Simulation summary

[MS-B86bl] Ag2InSbSe4 (space group Cmme): density of states N(E) averaged over approximately EF ± 0.4 eV = 0.235 states/eV per atom
[r²SCAN] RuCu3Al6 (space group P3m1): mean atomic volume = 14.8 Å^3/atom
[GGA-PBEsol] Ge6Si3C (space group R3m), +1.2% biaxial strain in the (0001) plane: mean atomic volume = 20.1 Å^3/atom
[HSE] Li7Cu (space group Fm-3m): density of states N(E) averaged over approximately EF ± 0.2 eV = 0.387 states/eV per atom
[r²SCAN+D3(BJ)] WTiMoS6 (space group P3m1): cell length a = 3.217 Å, cell length c = 18.25 Å, D_calc = 5.280 g/cm³, mean nearest-neighbour (NN) spacing = 2.408 Å
[HSEsol] Ir3Pd (space group Pmmn): calculated energy gap = 0.00 eV
[GGA-PBEsol] Co5Ga4Al (space group P4/mmm), +1.5% uniaxial strain along [110], other dimensions held (remark: doubtful: the average over energy may be far from the value at the Fermi level itself, and can even change the other way): density of states N(E) averaged over approximately EF ± 0.2 eV = 0.633 states/eV per atom
[r²SCAN] Na3Ag3As2 (space group R-3m): mean atomic volume = 23.1 Å^3/atom
[PBEsol+SOC] SrReF6 (space group R-3m): net spin moment = 0.36 μ_B/atom
[DFT-LDA] AlCo3 (space group Pm-3m): density of states N(E) averaged over approximately EF ± 0.2 eV = 1.709 states/eV per atom, mean carrier speed at the Fermi energy = 1.548 10⁵ m/s, electron spin polarization in an energy window around EF = -64.55 %, highest spin magnetic moment among all atomic sites = 1.238 Bohr magnetons
[rVV10] C5H9Cl4Hg2NO2 (space group P1) (remark: doubtful: the cell isn't fully relaxed): orientationally averaged effective hole mass (harmonic average) = 7.857 m₀
[rev-vdW-DF2] AgCuBi2O2S2 (space group P-4m2): optical constant k at λ = 193 nm = 2.309
[r²SCAN] PbZnTe2 (space group P4/mmm): density of states N(E) averaged over approximately EF ± 0.2 eV = 0.265 states/eV per atom, mean carrier speed at the Fermi energy = 6.034 10⁵ m/s
[SevenNet-0 (machine-learned potential)] KIrTe2 (space group P-3m1): C44 = 12.60 GPa, Hill-averaged Poisson ratio = 0.355, isotropic aggregate VP = 2.941 km s⁻¹, isotropic aggregate VS = 1.395 km s⁻¹, θD from elastic constants = 151.5 K
[HSE] ZrNbC2 (space group P-3m1): mean atomic volume = 11.9 Å^3/atom
[HSE] AuInGeSe2S2 (space group C2), +1.6% uniaxial strain along [100], other dimensions held: mean nearest-neighbour (NN) spacing = 2.360 Å, shortest bond length from Ge to its first coordination sphere = 2.241 Å, longest center-to-vertex distance in the Ge coordination polyhedron = 2.372 Å